Simulation summary

With r2SCAN meta-GGA, we obtain for Sc₃Ni₂Au in #123 a field gradient Vzz (Au) of -7.18 ×10²¹ V/m² and a field gradient's asymmetry (Au) of 0.00.
Calculations on Sr₂AuUS₅ in #36 with r2SCAN meta-GGA yield a field gradient Vzz (Au) of 30.3 ×10²¹ V/m², a field gradient's asymmetry (Au) of 0.83, a quadrupole coupling size (Au) of 401 MHz and a highest NQR line (Au) of 222 MHz.
Calculations on Nb₃AuGa₂ in #65 with r2SCAN meta-GGA yield a field gradient Vzz (Au) of -29.0 ×10²¹ V/m², a field gradient's asymmetry (Au) of 0.27, a quadrupole coupling size (Au) of 383 MHz and a highest NQR line (Au) of 194 MHz.
With r2SCAN meta-GGA, we obtain for Ba3Pd8Pt in R-3m a field gradient Vzz (Pt) of -26.6 ×10²¹ V/m² and a field gradient's asymmetry (Pt) of 0.00.
With r2SCAN meta-GGA, we obtain for Ti₂PtC in #166 a field gradient Vzz (Pt) of 0.45 ×10²¹ V/m² and a field gradient's asymmetry (Pt) of 0.00.
With r2SCAN meta-GGA, we obtain for Sr₂Au₂Ga in #15 a field gradient Vzz (Au) of 31.3 ×10²¹ V/m² and a field gradient's asymmetry (Au) of 0.23.
Calculations on ScRhIrGa in Pmmm with r2SCAN meta-GGA yield a field gradient Vzz (Ir) of 16.2 ×10²¹ V/m², a field gradient's asymmetry (Ir) of 0.79, a quadrupole coupling size (Ir) of 319 MHz and a highest NQR line (Ir) of 175 MHz.
Calculations on CaPt₄In in #216 with r2SCAN meta-GGA yield a field gradient Vzz (Pt) of -27.1 ×10²¹ V/m² and a field gradient's asymmetry (Pt) of 0.00.
Calculations on La₅SnGe₂ in #140 with r2SCAN meta-GGA yield a field gradient Vzz (Sn) of -1.16 ×10²¹ V/m², a field gradient's asymmetry (Sn) of 0.00, a field gradient Vzz (Ge) of -4.98 ×10²¹ V/m², a field gradient's asymmetry (Ge) of 0.86, a quadrupole coupling size (Ge) of 23.6 MHz and a highest NQR line (Ge) of 3.69 MHz.
Calculations on Pd₄PtCu in #10 with r2SCAN meta-GGA yield a field gradient Vzz (Pt) of -3.71 ×10²¹ V/m² and a field gradient's asymmetry (Pt) of 0.84.
With r2SCAN meta-GGA, we obtain for AuTeO₄ in #14 a field gradient Vzz (Au) of -10.2 ×10²¹ V/m², a field gradient's asymmetry (Au) of 0.55, a quadrupole coupling size (Au) of 134 MHz and a highest NQR line (Au) of 70.4 MHz.
With r2SCAN meta-GGA, we obtain for ErIr₃B₂ in #191 a field gradient Vzz (Ir) of 17.3 ×10²¹ V/m², a field gradient's asymmetry (Ir) of 0.49, a quadrupole coupling size (Ir) of 341 MHz, a highest NQR line (Ir) of 178 MHz and a field gradient Vzz (B) of -0.34 ×10²¹ V/m².
With r2SCAN meta-GGA, we obtain for Ba₈PtAu₃ in #21 a field gradient Vzz (Pt) of -1.84 ×10²¹ V/m² and a field gradient's asymmetry (Pt) of 0.33.
Calculations on FeIrCl6 in P-31c with r²SCAN+U+rVV10 yield a field gradient Vzz (Ir) of 0.22 ×10²¹ V/m², a field gradient's asymmetry (Ir) of 0.00, a quadrupole coupling size (Ir) of 4.25 MHz and a highest NQR line (Ir) of 2.12 MHz.
Calculations on KAuZrTe₃ in #11 with r²SCAN+rVV10 yield a field gradient Vzz (Au) of 5.50 ×10²¹ V/m² and a field gradient's asymmetry (Au) of 0.51.
Calculations on La₃Au₂Zn₉ in #71 with r2SCAN meta-GGA yield a field gradient Vzz (Au) of 17.6 ×10²¹ V/m², a field gradient's asymmetry (Au) of 0.79, a quadrupole coupling size (Au) of 232 MHz and a highest NQR line (Au) of 128 MHz.